First-principles data

crystal; symmetry; system; theory; remark; result
GaAs; F-43m; interstitial Zn at the As core of the Lomer edge dislocation, Burgers vector 1/2⟨110⟩, line along ⟨110⟩, glide plane (001), core structure: 5/7 ring, one defect per 16.0 Å of line; r²SCAN; the crystal between the cell's cores is strongly sheared; "distance from Zn to its nearest atom (in the bulk, charge +2) 2.51 Å; Löwdin charge of Zn (in the bulk, charge +2) 1.40 e"
Al; Fm-3m; Zn on Al's site at the 1/2⟨110⟩ 60° dislocation, Burgers vector 1/2⟨110⟩, line along ⟨110⟩, glide plane (111), one defect per 8.5 Å of line; PBEsol; -; "distance from Zn to its nearest atom (in the bulk) 2.83 Å; Löwdin charge of Zn (in the bulk) 1.23 e"